aqueous [WOF2(OH)3]²⁻, octahedral, doublet / B3LYP-D4/C-PCM with 12 explicit outer waters / d_avg(W–F): 2.088 angstrom / d_avg(W=O): 1.734 angstrom / mean tungsten–oxygen distance for coordinated OH⁻: 2.019 angstrom / number of H-bonds donated by the solute to the outer waters: 2 / count of accepted hydrogen bonds from outer-sphere water: 9
[WF3(OH)2(H2O)]⁻ anion in water, octahedral, S = 1 / B3LYP-D4/C-PCM with 12 explicit outer waters (remark: a species may have a lower form) / d_avg(W–F): 2.023 angstrom / mean tungsten–oxygen distance for coordinated OH⁻: 1.978 angstrom / mean W–O(aqua) distance: 2.155 angstrom / number of H-bonds donated by the solute to the outer waters: 3 / count of accepted hydrogen bonds from outer-sphere water: 6